| crystal | symmetry | system | theory | remark | result |
|---|---|---|---|---|---|
| pristine p(2×2)-reconstructed Ge(100) with buckled dimers | - | Si atom (bonded to H and 3 N) of intact adsorbed SiH(NMe2)3, coverage 0.78 per nm² | r²SCAN ΔSCF on r²SCAN+rVV10 geometries | its lab check passed, but had no case like this | core-level Si 2p3/2 binding energy (from the vacuum level of the adsorbate-free surface, calibrated to one measured line) 107.44 eV |
| amorphous In-Zn-O with In:Zn = 1:5 | - | O atom (bonded to 3 In and 1 Zn; to 2 In and 2 Zn without the defect; 3.80 Å from the defect) at interstitial H (charge -1; as a hydroxyl; nearest metals Zn at 2.3 Å, Zn at 2.3 Å, Zn at 2.6 Å, In at 2.6 Å and In at 2.6 Å) | HSE06 on r²SCAN geometries | such values missed their lab check; a learned potential made the glass; metals trap two of the electrons, and in HSE06 such forms are almost never as stable as charge +1 | quadrupole coupling C_Q of ¹⁷O 1.84 MHz |
| fluorinated monoclinic HfO2(001), with 7.6 bridging F per nm² | - | C atom (bonded to H, 2 C and Ru; one of 7 alike) of intact adsorbed Ru(EtCp)2, coverage 0.95 per nm² | PBEsol ΔSCF on r²SCAN+rVV10 geometries | its lab check passed, but had no case like this; one of several forms of this termination; the surface is metastable, as it has a lower form | core-level C 1s binding energy (from the vacuum level of the adsorbate-free surface, calibrated to one measured line) 290.00 eV |
| a-In2O3 | - | O atom (bonded to 4 In at 2.15 to 2.32 Å), defect-free, quenched sample 7 | HSE06 on r²SCAN geometries | such values missed their lab check; a learned potential made the glass | quadrupole coupling C_Q of ¹⁷O -1.66 MHz |
| Ti substituting for Ni at the coincidence interface of Si-terminated NiSi2(111) with O-terminated α-quartz SiO2(0001) | - | substituting for Ni 2.3 Å from the interface plane, one solute atom per 0.88 nm², matched at 7:4 surface cells, rotated by 19.1°, SiO2 strained by 2.4% and 2.4% | DFT (r2SCAN) | not checked against measurements; an idealized interface, with no sites tried inside the SiO2; the partner has distorted; the two sides sheared, so it depends on the coverage | segregation energy from its most stable form, off the lattice sites beside an empty Ni site, in bulk NiSi2 (negative if bound) -0.50 eV |
| gas-phase protolysis Pt(CH3)2CpI + HI → Pt(CH3)CpI2 + CH4 | - | - | r²SCAN-D4//ωB97X-D3(BJ) | the same calculation in ωB97M-V missed its lab check on activation energies | transition-state enthalpy at 298 K (relative to the separated reactants, singlet path, step 1 of 2) 92.4 kJ/mol |
| amorphous In-Zn oxide (In:Zn = 1:2) | - | In atom (bonded to 6 O; 3.99 Å from the defect) at an O vacancy holding one H (charge +1; as H on metal; the missing O was bonded to 4 Zn; nearest metals Zn at 1.8 Å, Zn at 1.8 Å, Zn at 2.0 Å, Zn at 2.4 Å and Zn at 3.1 Å) | LAK on r²SCAN geometries | such values missed their lab check, which had only other elements; a learned potential made the glass | quadrupole coupling C_Q of ¹¹⁵In 171 MHz |
| fluorite calcium fluoride | - | oxygen substituting for fluorine (O_F), net spin 1 μB at charge 0 and 0 μB at charge -1 | DFT (r2SCAN) | the carrier changes its orbital on the way; from an extrapolated curve; such barriers missed their lab check, and real ones can be far lower | classical capture barrier from the configuration-coordinate curves (hole capture at charge -1) 0.22 eV |
| Co impurity at the coincidence interface of (111)-oriented Rh and (0001)-oriented Ti | - | one solute atom per 1.00 nm², matched at 16:13 surface cells, rotated by 13.9°, Ti strained by 1.6% and 1.6% | DFT-PBEsol | not checked against measurements; an idealized interface, with no sites tried inside the Ti; a lower structure may exist | segregation energy from a substitutional site in bulk Rh (negative if bound) (most stable site) -0.07 eV |
| wurtzite GaN | P63mc | Cd on Ga's site, charge 0, spin 1/2, about Cs symmetry, nucleus: Ga with 4 N at 1.92 to 1.96 Å, 5.17 Å from the atom with the most spin, mean of 2 alike | hybrid DFT (HSE06) | the isotropic part lacks core polarization | principal ⁶⁹Ga hyperfine value (smallest in size) -9.72 MHz; principal ⁶⁹Ga hyperfine value (middle in size) -15.7 MHz; principal ⁶⁹Ga hyperfine value (largest in size) -16.9 MHz |
| gas-phase ligand exchange Pt(MeCp)(CH3)3 + Al(CH3)3 → Pt(CH3)4 + Al(MeCp)(CH3)2 | - | - | ωB97X-D3(BJ) | - | reaction entropy at 298 K and 1 bar 11.3 J/(mol K) |
| rutile titanium dioxide | - | nickel substituting for titanium (Ni_Ti), net spin 1 μB at charge +1 and 0 μB at charge 0 | HSE06 + one-dimensional multiphonon theory | one charge is never the lowest (negative U); the spin is unsure; the same atoms are lower as another defect; depends on the cell's size; the host also self-traps holes; from an extrapolated curve; such values missed their lab check badly, and real capture can be far faster | direct multiphonon capture cross-section at 300 K (hole capture at charge 0) 7.6e-16 cm²; direct multiphonon capture cross-section at 150 K (hole capture at charge 0) 1.1e-16 cm²; direct multiphonon capture cross-section at 450 K (hole capture at charge 0) 1.8e-15 cm²; direct multiphonon capture coefficient at 300 K (hole capture at charge 0) 5.5e-09 cm³/s; activation energy of the capture cross-section near 300 K (hole capture at charge 0) 0.06 eV |
| sinoite (disilicon dinitride oxide) | - | oxygen-on-nitrogen antisite defect (O_N), net spin 0 μB at charge -1 and 1 μB at charge -2, in a metastable form at charge -2 | DD-r²SCAN | one charge is never the lowest (negative U); such values missed their lab check | emission width at 0 K (hole capture at charge -2) 0.67 eV |
| SiH4* → SiH3* + H* on CoSi(100) (Co/Si-terminated) with 0.6 nm⁻² of preadsorbed 1,4-diisopropyl-1,4-diazabutadiene | - | 1.56 nm² cell, iPr-dad: 1,4-diisopropyl-1,4-diazabutadiene | RPBE//rev-vdW-DF2 | an adsorbed state may be short-lived; the saddle has no imaginary mode on a rigid slab; the saddle is mainly another motion than the bond's breaking | activation barrier from the adsorbed reactant 0.18 eV |
| InGaZnO4 (amorphous, low density, 5.53 g/cm³) | - | O atom (of those within 4 Å) whose 1s level changes most at an O vacancy (charge 0) | LAK with a full core hole on r²SCAN geometries | such values missed their lab check; a learned potential made the glass; some sites may ionize in a larger cell; some sites include a lasting rearrangement of the glass | onset of the O K-edge absorption (where the cross-section reaches 0.25 Mb, with 1 eV broadening, calibrated to ZnO's measured peak, mean over the 4 sites where it's bonded to 1 In and 2 Ga) 532.26 eV; onset of the O K-edge absorption (where the cross-section reaches 0.25 Mb, with 1 eV broadening, calibrated to ZnO's measured peak, mean over the 7 sites where it's bonded to 1 In, 1 Ga and 1 Zn) 531.58 eV; centroid of the O K-edge absorption (over 528 to 548 eV, with 1 eV broadening, calibrated to ZnO's measured peak, mean over 32 sites) 538.49 eV; centroid of the O K-edge absorption (over 528 to 548 eV, with 1 eV broadening, calibrated to ZnO's measured peak, lowest of 32 sites) 537.98 eV; centroid of the O K-edge absorption (over 528 to 548 eV, with 1 eV broadening, calibrated to ZnO's measured peak, highest of 32 sites) 538.98 eV; scatter (1σ) of the centroid of the O K-edge absorption (over 32 sites) 0.28 eV |
| near-interface N-Ga3 dangling bond for HfO2 on GaN(0001) | - | 1.2 Å into the GaN from interface 2, the N face, (000-1), of GaN against HfO2, total charge 0, reaction: N• + H2 → N-H + H | r²SCAN+rVV10 + transition-state theory with a kT/h prefactor | one path at one site in one model; the released atom ends up bonded, not free; not checked against measurements | log10 of the zero-point-corrected forward rate per second (at 125 °C) 10.9; log10 of the zero-point-corrected forward rate per second (at 400 °C) 12.0 |